DFT results

crystal & case & theory & remark & result \\
\hline
La/CdTe(110) contact & - & r2SCAN & - & energy per unit interface area -3.34 J/m2 \\
F as an interstitial at the interface of NiGe(010) on Ge(001) & 1.55×10¹⁴ per cm² & r2SCAN & another sort of site lies lower; a lone dopant may differ; an idealized interface; this method failed its lab check & ΔE (interstitial in Ge bulk minus main interface site) 0.83 eV; interstitial site energy at the interface, referenced to the main interface site 0.00 eV; E(Ge site, 1st atomic layer of NiGe) − E(main interface site) -0.82 eV; energy of the interstitial configuration in the interior of the NiGe layer, measured from the primary interface site 2.07 eV; site energy when replacing nickel in the interior of NiGe, with the main interface site taken as zero 1.29 eV \\
cubic La2Hf2O7(110) on top of W(110) [Im-3m] & - & r²SCAN+rVV10 & this method missed its lab check & film's through-thickness static dielectric constant κ 25.1 \\
crystalline MoTiC2/a-HfO2, with 7 interfacial O atoms per nm² & - & r²SCAN with HSE06 band edges & a learned potential made the glass; doubtful & hole injection barrier 3.765 eV \\
a-Ge0.9Ga0.1O1.95/1L-WSe2 & - & r²SCAN with hybrid band edges & a learned potential made the glass; this method failed its lab check & conduction band offset (CBO, barrier for electrons) -0.31 eV; valence band offset (VBO, barrier for holes) 5.174 eV \\
hexagonal Lu(0001) on top of hexagonal Ti3Al(10-10) & - & r²SCAN+rVV10 & - & work of separation W_sep 3.03 J/m2; d_min (film–substrate) 2.76 angstrom; work function difference (Lu minus Ti3Al) -0.62 eV \\
a-HfO1.71N0.19/InGaAs2 & - & r²SCAN with hybrid band edges & a learned potential made the glass; this method failed its lab check & conduction band offset (CBO, barrier for electrons) 2.69 eV; valence band offset (VBO, barrier for holes) 2.085 eV \\
crystalline Zr3AlN4/a-HfO2, with 7 interfacial O atoms per nm² & - & r2SCAN & a learned potential made the glass; this method failed its lab check & effective work function (EWF) 4.322 eV \\
K(110) on a SrO-terminated SrTiO3(001) substrate & - & r²SCAN+rVV10 with HSE06 band edges & - & electron injection barrier 0.32 eV \\
TiC(100)/1L-MoTe2 & - & r²SCAN+rVV10 with HSE06 band edges & this method failed a lab check: a barrier's change between two contacts, against spectra & electron injection barrier 0.578 eV; hole injection barrier 0.798 eV \\
orthorhombic Ni3B(010) on top of rhombohedral Ge4As2Te7(0001) & - & r²SCAN+rVV10 & - & d_min (film–substrate) 2.24 angstrom; interface dipole 0.28 eV \\
Fm-3m TbN(100) on Pnma SrGd2O4(001) & - & r²SCAN+rVV10 with HSE06 band edges & 4f levels left out & valence-band edge of TbN above that of SrGd2O4 1.80 eV; conduction-band edge of TbN above that of SrGd2O4 -2.56 eV \\
tetragonal Y2BiO2(001) on top of cubic CdTe(110) & - & r²SCAN+rVV10 & - & d_min (film–substrate) 3.14 angstrom; interface dipole -0.88 eV \\
PtZn/6H-SiC(0001) contact & - & r2SCAN & - & energy per unit interface area 1.28 J/m2 \\
trigonal SrMg2Bi2(0001) on top of tetragonal LaCuOS(101) & - & r²SCAN+rVV10 & - & work of separation W_sep 0.98 J/m2; d_min (film–substrate) 1.99 angstrom; interface dipole -0.07 eV \\
Co(0001) on B-ended TiB2(0001) (aluminium diboride structure) & - & r²SCAN+rVV10 & - & interfacial separation 1.66 angstrom \\
AuSn/diamond(111) contact & - & r2SCAN & - & energy per unit interface area 3.85 J/m2 \\
C2/c Y2SiO5(11-1) on Fm-3m Rh(111) & - & r²SCAN+rVV10 & this method missed its lab check & out-of-plane static dielectric constant of the film material (bulk value) 11.3; clamped-ion bulk permittivity of the film material in the film thickness direction 3.33 \\
cubic BeTe(110)/tetragonal InGaP2(100) [zincblende (110)] heterointerface, fit 3 & - & HSE06 & this method missed its lab check & valence-band edge of BeTe above that of InGaP2 0.11 eV; conduction-band edge of BeTe above that of InGaP2 0.70 eV \\
TiN/GaSb(110) contact & - & r²SCAN with HSE06 band edges & this method failed a lab check: a barrier's change between two contacts on one III–V crystal; this method failed a lab check: a barrier's change between two nitrides or other such compounds on Si or Ge & electron injection barrier 0.51 eV; hole injection barrier 0.03 eV \\
amorphous Si0.7Nb0.3O1.84N0.2 on 4H-SiC & - & r²SCAN with hybrid band edges & a learned potential made the glass; this method failed a lab check: barrier for electrons & conduction band offset (CBO, barrier for electrons) 0.563 eV \\
Ir(111) on a VN(001) substrate & - & r²SCAN+rVV10 & - & work of separation W_sep 2.69 J/m2; Wad (capped at 2γ_metal) 2.69 J/m2; contact angle θ 94 deg; interfacial separation 2.12 angstrom \\
orthorhombic WTe2(001) on top of tetragonal CuGaS2(101) & - & r²SCAN+rVV10 & - & d_min (film–substrate) 2.59 angstrom; interface dipole -0.51 eV \\
Re(0001)/1L-SnS & - & r²SCAN+rVV10 with HSE06 band edges & the sheet didn't stay whole; this method failed a lab check: a barrier's change between two contacts, against spectra & electron injection barrier 1.079 eV; hole injection barrier 1.059 eV \\
amorphous SiO2/largely crystalline HfO2 with an oxide layer of 50% Nb and 50% Sc, at 10.9×10¹⁴ cations/cm² & - & r²SCAN with HSE06's opening & a learned potential made the glass; this method failed its lab check & theoretical slab energy gap (Ec − Ev) 4.270 eV \\
TiS2/1L-SnSe & - & r²SCAN+rVV10 & - & unrelaxed work of separation W_sep 0.405 J/m2; interfacial spacing 3.057 angstrom; work function Φ of the contact 5.912 eV; vacuum level (VL) shift due to the added sheet -1.036 eV \\
Sb/O-terminated diamond(111) contact & - & r2SCAN & - & energy per unit interface area -2.63 J/m2 \\
cubic Pd(100) on top of tetragonal InGaAs2(001) [zincblende (100)] & - & r²SCAN+rVV10 & - & d_min (film–substrate) 2.38 angstrom; interface dipole 0.65 eV \\
W(100) [Im-3m] on top of cubic NbN(100) & - & r²SCAN+rVV10 & - & work of separation W_sep 6.63 J/m2; d_min (film–substrate) 2.11 angstrom; work function difference (W minus NbN) 0.94 eV \\
CoAl(110) on TiO2(001) (anatase structure) & - & r²SCAN+rVV10 with HSE06 band edges & - & electron injection barrier 0.32 eV \\
P41212 SiO2(001) on R-3m RbLaO2(10-14) & - & r²SCAN+rVV10 & - & work of separation W_sep 1.85 J/m2; d_min (film–substrate) 1.57 angstrom; interface dipole 3.60 eV \\
F-43m SiGe(110) on P63/m Ba4Ta2O9(0001) & - & r²SCAN+rVV10 & - & work of separation W_sep 0.96 J/m2; d_min (film–substrate) 1.89 angstrom; interface dipole 3.97 eV \\